First-principles data

formula	space group	system	theory	remark	result
ZrSi2	Cmcm	Mn on Si's site, the lowest of the inequivalent sites	PBEsol on r2SCAN geometries	not checked against measurements	solution energy of Mn relative to bulk Mn and bulk Si 1.31 eV
IrO2	P42/mnm	Ti on Ir's site, rich limits set by the pure elements or spontaneous vacancies, ignoring other compounds	RPBE on r2SCAN geometries	not checked against measurements	heat of solution of bulk titanium at the Ir-rich limit -6.35 eV; heat of solution of bulk titanium at the O-rich limit -8.18 eV
CoSi2 (cobalt disilicide)	Fm-3m	Ar in an interstitial position (Ar_{i}), Ar replaces Co and the displaced Co goes off-lattice (lowest-energy site), 8 Si/1 Co neighbours, vs. Ar gas	DFT-r2SCAN	not checked against measurements	heat of solution without zero-point correction 7.58 eV; ZPE-corrected solution energy 7.61 eV
NbSi2	P6222	W on Si's site, rich limits set by the pure elements or spontaneous vacancies, ignoring other compounds	optB86b-vdW on r2SCAN geometries	not checked against measurements	heat of solution of bulk tungsten at the Nb-rich limit 1.81 eV; heat of solution of bulk tungsten at the Si-rich limit 2.61 eV
added cobalt atom in amorphous SiO2 of low density	-	q = +1 e, Fermi level in mid-gap, arithmetic mean over the global-minimum sites of the cells	DFT-r2SCAN	not checked against measurements; the glass is a bond-switching model	solution energy with bulk cobalt as the reference state 2.65 eV; insertion energy relative to an isolated Co atom -1.97 eV
Ti2AlC	P63/mmc	F trapped at a vacancy of Ti, F next to 3 Ti, one Al atom moved from its own site to a site of Ti, including the vacancy's formation, F taken from F2 gas, removed Ti referred to the pure element	DFT-r2SCAN	not checked against measurements	heat of solution without zero-point correction -0.58 eV; ZPE-corrected solution energy -0.56 eV
Os (osmium)	P63/mmc	substitutional Hf (Hf_{Os})	optB86b-vdW on r2SCAN geometries	not checked against measurements	E_sol(Hf) vs. bulk Hf -0.43 eV
added Ni atom in a-SiCN:H (H content 39 at.%)	-	charge state 0, averaged over the lowest-energy site in each cell	DFT-r2SCAN	not checked against measurements; the glass is a bond-switching model	solution energy with bulk nickel as the reference state 1.31 eV
amorphous CaMgSi2O6	-	one Ar atom, at one cell's lowest site, centred 1.71 Å from the nearest atom of the undisturbed glass, closest contact Ar to O 2.68 Å	PBE0-D3(BJ) on r2SCAN+rVV10 geometries	not checked against measurements; a learned potential made the glass; bonds of the glass change	ΔE_sol (free gas → dissolved state, negative if exothermic) 0.84 eV
NiSi2 (nickel disilicide)	Fm-3m	bound H–vacancy pair, with the vacancy on the Ni site,, H coordination: 2 Si, incl. E_f(V_Ni) vs. elemental Ni, H source: H2 gas	DFT-r2SCAN	not checked against measurements	heat of solution without zero-point correction 3.50 eV; ZPE-corrected solution energy 3.53 eV
porous OSG (SiCOH) with CH3/Si = 2/3 (Si27C18O45H54 cell)	-	one NO molecule, guest in the most stable position of one cell, its centre 2.82 Å from the nearest atom of the empty glass, nearest guest–host pair N–H at 2.67 Å	r2SCAN+rVV10	not checked against measurements; the glass is a bond-switching model; the search can miss sites where the gas takes an electron or reacts	ΔE_sol (free gas → dissolved state, negative if exothermic) -0.25 eV; zero-point energy correction to the solution energy 0.02 eV
V2AlC (vanadium aluminum carbide)	P63/mmc	Be in an interstitial position (Be_{i})	DFT-r2SCAN	not checked against measurements	E_sol(Be) vs. bulk Be 1.91 eV
one Ga atom inserted into a silicon-rich a-SiN:H network containing 13% hydrogen	-	q = +3 e, Fermi level in mid-gap, arithmetic mean over the global-minimum sites of the cells	DFT-r2SCAN	not checked against measurements; the glass is a bond-switching model; charge or spin leaves the guest in some cells	solution energy with bulk gallium as the reference state 5.15 eV; insertion energy relative to an isolated Ga atom 2.31 eV
RuSi (ruthenium monosilicide)	Pm-3m	Cu atom occupying a Ru lattice site (Cu_{Ru}), chemical potentials bounded by the elemental phases or spontaneous vacancy formation, competing compounds not considered	RPBE on r2SCAN geometries	not checked against measurements	heat of solution of bulk copper at the Ru-rich limit 1.70 eV; heat of solution of bulk copper at the Si-rich limit 1.23 eV
NbC (niobium carbide)	Fm-3m	Hf atom occupying a Nb lattice site (Hf_{Nb})	DFT-r2SCAN	not checked against measurements	solution energy of Hf relative to bulk Hf and bulk Nb -0.96 eV
an extra Pt atom in amorphous Ti42Si8N50	-	relaxed from the largest voids, mean over sites	RPBE on r2SCAN geometries	not checked against measurements; a learned potential made the glass; the glass settled further at some sites	solution energy with bulk platinum as the reference state -0.32 eV
Mo2C (dimolybdenum carbide)	Pbcn	K atom occupying a Mo lattice site (K_{Mo})	PBEsol on r2SCAN geometries	not checked against measurements	solution energy of K relative to bulk K and bulk Mo 6.00 eV
TaN (tantalum nitride)	P-62m	S in an interstitial position (S_{i}), lowest-energy site, S referenced to H2S with H2 as by-product	r2SCAN+rVV10 on rescaled r2SCAN geometries	not checked against measurements; the small cell strains the interstitial, raising its energy	heat of solution without zero-point correction 4.51 eV; zero-point-corrected dissolution energy (zero-point term from r²SCAN) 4.46 eV
Ni2Si (dinickel silicide)	Pnma	bound P–vacancy pair, with the vacancy on the Ni site,, most stable inequivalent Ni site, 8 Ni neighbours around P, a single Si moved off its own site onto an Ni site, including the vacancy formation energy, gaseous P2 as P source, Ni removed to elemental Ni	PBEsol on rescaled r2SCAN geometries	not checked against measurements	heat of solution without zero-point correction 0.70 eV; zero-point-corrected dissolution energy (zero-point term from r²SCAN) 0.73 eV
AlSc	Pm-3m	Na atom occupying an Al lattice site (Na_{Al}), chemical potentials bounded by the elemental phases or spontaneous vacancy formation, competing compounds not considered	RPBE on r2SCAN geometries	not checked against measurements	heat of solution of bulk sodium at the Sc-rich limit 0.89 eV; heat of solution of bulk sodium at the Al-rich limit 1.75 eV
added Rh atom in a-Ta3N5	-	q = -1 e, Fermi level in mid-gap, arithmetic mean over the global-minimum sites of the cells	r2SCAN+rVV10 on r2SCAN geometries	not checked against measurements; a learned potential made the glass; charge or spin leaves the guest in some cells	solution energy with bulk rhodium as the reference state 0.65 eV; insertion energy relative to an isolated Rh atom -5.14 eV
AlTa2C	P63/mmc	Sb atom occupying a C lattice site (Sb_{C})	DFT-r2SCAN	not checked against measurements	dissolution energy of Sb with bulk Sb and diamond as reference states 9.27 eV
NbAl3 (niobium trialuminide)	I4/mmm	Si atom occupying a Nb lattice site (Si_{Nb})	optB86b-vdW on r2SCAN geometries	not checked against measurements	solution energy of Si relative to bulk Si and bulk Nb 3.82 eV
MoC (molybdenum monocarbide)	P-6m2	Cd in an interstitial position (Cd_{i})	DFT-r2SCAN	not checked against measurements; it pushes an atom of C off its site	E_sol(Cd) vs. bulk Cd 12.30 eV
TaSi2	P6222	Sn on Si's site	PBEsol on r2SCAN geometries	not checked against measurements	solution energy of Sn relative to bulk Sn and bulk Si 1.80 eV
TiC (titanium carbide)	Fm-3m	bound Ar–vacancy pair, with the vacancy on the Ti site,, Ar in V_Ti (5 Ti, 9 C nearby), displaced host C, solution energy with vacancy formation, μ_Ar = Ar gas, μ_Ti = elemental Ti	RPBE on rescaled r2SCAN geometries	not checked against measurements	heat of solution without zero-point correction 10.96 eV; zero-point-corrected dissolution energy (zero-point term from r²SCAN) 11.01 eV
added Sb atom in a-TiB2	-	relaxation started from the biggest holes in the network, averaged over sites	PBEsol on r2SCAN geometries	not checked against measurements; a learned potential made the glass; an estimate, as the glass settled further at some sites; the glass settled further at some sites	solution energy with bulk antimony as the reference state 1.37 eV
Ti3SiC2 (titanium silicon carbide)	P63/mmc	Sn in an interstitial position (Sn_{i})	RPBE on r2SCAN geometries	not checked against measurements; it pushes an atom of Si off its site	E_sol(Sn) vs. bulk Sn 1.61 eV
Ta4N3	I4/mmm	Ag on N's site, vacancy-ordered rock-salt structure, the lowest of the inequivalent sites	PBEsol on r2SCAN geometries	not checked against measurements	Ag impurity formation energy, referenced to bulk Ag and N2 9.03 eV
RhAl (rhodium aluminide)	Pm-3m	Ca atom occupying a Rh lattice site (Ca_{Rh})	optB86b-vdW on r2SCAN geometries	not checked against measurements; may not be converged with the cell's size	solution energy of Ca relative to bulk Ca and bulk Rh 3.84 eV
Al3Ni2	P-3m1	bound P–vacancy pair, with the vacancy on the Ni site,, 8 Al and 3 Ni around the P atom, energy to form the vacancy counted, P2 gas as the P source, removed Ni placed in a pure Ni reservoir	DFT-r2SCAN	not checked against measurements	heat of solution without zero-point correction 1.08 eV; ZPE-corrected solution energy 1.09 eV
V2N (divanadium nitride)	P-31m	In atom occupying a vanadium lattice site (In_{V}), chemical potentials bounded by the elemental phases or spontaneous vacancy formation, competing compounds not considered	RPBE on r2SCAN geometries	not checked against measurements	heat of solution of bulk indium at the V-rich limit 4.16 eV; heat of solution of bulk indium at the N-rich limit 2.89 eV